{"compound": "Ni14GaAl", "space_group": "P4/mmm", "method": "DFT-r2SCAN", "shear modulus G [GPa]": 98.7, "Young's modulus E [GPa]": 256, "Poisson's ratio σ": 0.30, "mass per unit volume [g/cm^3]": 8.83, "bulk modulus B [GPa]": 209, "A_U": 0.85}
{"compound": "Al3La3Ni2", "space_group": "Cmcm", "method": "DFT-r2SCAN", "shear modulus G [GPa]": 13.7, "Young's modulus E [GPa]": 37.9, "Poisson's ratio σ": 0.38, "mass per unit volume [g/cm^3]": 5.64, "bulk modulus B [GPa]": 45.9, "A_U": 5.9}